Calculated properties

## RbAu2PSe4 [I222], (001) surface, 13.1 Å film
PBEsol+D3(BJ) results
ionization potential: 5.18 eV

## MgCd₂Se₃ [Imm2], (010) surface, 6.4 Å thick film
PBEsol+D3(BJ) results
ionization potential: 5.97 eV

## TiSn₄S₅Se₅, neutral antisite sulfur on the selenium sublattice (site 5 of 5) in a sheet, 30-atom supercell
PBEsol results
remark: doubtful: it relaxed to a cell whose proportions differ from the given one's by over 8%
ionization potential: 5.97 eV

## indium(III) bromide (InBr₃) [C2/m], 2D sheet, 1 ML
r²SCAN results
ionization potential: 7.68 eV

## Ag2TlAsS4 [I222], (100) surface, 10.0 Å film
r²SCAN results
remark: doubtful: the cells may differ in a second way, such as a distortion that only some of them made, so their differences needn't come from the stated change
ionization potential: 5.37 eV

## BaMgS₂, (001) slab, ~9 Å thick, indexed on the ordered crystal's axes
r²SCAN results
ionization potential: 4.50 eV

## InGaWO6 [P-421m], (100) surface, 7.0 Å film
r²SCAN results
remark: doubtful: the cells may differ in a second way, such as a distortion that only some of them made, so their differences needn't come from the stated change
ionization potential: 7.91 eV

## CdHg4SeTe4 [Imm2], (010) surface, 9.1 Å film
HSE06 results
ionization potential: 5.47 eV

## Th₂S₂SeH₂, arsenic on the selenium site in a sheet, 1 of 4 replaced
r²SCAN+D4 results
ionization potential: 7.13 eV

## CuBiSF2 [Cmcm], (100) surface, 3.8 Å film
PBEsol results
ionization potential: 5.75 eV

## FrAsH [C2/m], (010) surface, 11.5 Å thick film
PBEsol results
ionization potential: 2.08 eV

## In3GaP4 [I-42m], (100) surface, 14.4 Å film
HSE06 results
ionization potential: 5.72 eV